Simulation summary

| crystal | space group | case | functional | electronic density of states near the Fermi level (within about 0.4 eV) [states/eV per atom] |
|---|---|---|---|---|
| TaCo3 | I4/mmm | nickel on the cobalt site (site 3 of 3), substitution level 1/24 | r²SCAN | 1.055 |